DFT results

RuO4 adsorbed on Ge(100)-(2×1), with one OH and one H on each dimer, and every OH on the same side of the row, coverage 0.78 per nm², reacted: RuO4H (with H from the surface, on Ge) | r2SCAN+rVV10 (remark: not checked against measurements; other products may be lower) | E<sub>ads</sub> for reactive adsorption from the gas phase (negative if exothermic): -3.63 eV